{"formula": "gaseous Si(OH)(OtBu)2", "case": "name: bis(tert-butoxo)(hydroxo)silicon", "xc": "ωB97M-V//ωB97X-D3(BJ)", "remark": "not checked against measurements", "vertical ionization energy [eV]": 7.13, "adiabatic ionization energy [eV]": 5.59, "vertical electron affinity [eV]": 0.43, "adiabatic electron affinity [eV]": 1.44, "anion vertical detachment energy [eV]": 2.26}
{"formula": "InGaZnO₄ in a low-density amorphous state at 4.75 g/cm³", "case": "O atom (bonded to 2 Ga and 1 Zn; 3.37 Å from the defect) at an O vacancy holding one H (charge -1; as H on metal; the missing O was bonded to 3 In; nearest metals In at 2.0 Å, In at 2.2 Å, In at 2.3 Å, Ga at 3.2 Å and Zn at 3.6 Å)", "xc": "DFT (r2SCAN)", "remark": "not checked against measurements; a learned potential made the glass; it may ionize in a larger cell; metals trap two of the electrons, and in HSE06 such forms are almost never as stable as charge +1; without the cell's charged background, about 0.2 eV higher per unit of positive charge; with the core hole its sign may differ", "initial-state O 1s binding-energy shift (relative to its element's mean in the defect-free film) [eV]": 0.20, "initial-state O 1s binding-energy shift (relative to the same atom without the defect) [eV]": -0.03}
{"formula": "monoclinic hafnia", "case": "Nb_Hf-Va_O complex, on the O site with 4 Hf neighbours at a mean 2.20 Å, net spin 1 μB at charge 0 and 2 μB at charge -1", "xc": "DD-r2SCAN + one-dimensional multiphonon theory with HSE06 coupling", "remark": "such values missed their lab check badly, and real capture can be far faster", "direct multiphonon capture cross-section at 300 K (electron capture at charge 0) [cm²]": 7.2e-18}
{"formula": "bixbyite In2O3", "sg": "Ia-3", "case": "Ge on In's site next to interstitial F, charge 0, on the In site with 6 O at 2.18 Å, atom: Ge with 6 O at 1.84 to 1.98 Å, part of the defect", "xc": "DFT (r2SCAN)", "Bader charge of Ge (ground state) [e]": 2.46}
{"formula": "sublimation of 1/3 Ru₃(CO)₁₂(s) to RuC₄O₄(g)", "case": "molecular crystal, space group P21/c, 4 formula units per primitive cell", "xc": "r2SCAN+rVV10//rev-vdW-DF2", "remark": "the same calculation in rev-vdW-DF2 missed its lab check on differences between like compounds", "static sublimation energy (no vibrations) [kJ/mol]": 177.8, "sublimation enthalpy at 298 K [kJ/mol]": 171.5}
{"formula": "gas-phase dissociation WOF4(NHMe2)⁺ (in loosely held pieces) → WF4(NHMe2)⁺ + O", "xc": "ωB97M-V//ωB97X-D3(BJ)", "remark": "not checked against measurements", "dissociation energy at 0 K [eV]": 5.13}
{"formula": "gaseous CH2Ph", "case": "name: benzyl radical", "xc": "ωB97M-V//ωB97X-D3(BJ)", "change in the cation's energy on relaxing from the neutral's geometry [eV]": -0.10, "change in the anion's energy on relaxing from the neutral's geometry [eV]": -0.04}
{"formula": "wurtzite Al₀.₆₇Sc₀.₃₃N:Zn (6.25% of cation sites) with compensating N vacancies (2.08% of N sites)", "case": "stress-free, one quasi-random Al29Sc16Zn3N47 cell, single domain", "xc": "hybrid DFT (HSE06)", "remark": "not checked against measurements", "piezoelectric constant e33 [C/m²]": 2.52, "piezoelectric constant e31 [C/m²]": -0.66, "piezoelectric constant e15 [C/m²]": -0.25, "piezoelectric constant e31,f of a clamped film [C/m²]": -2.26}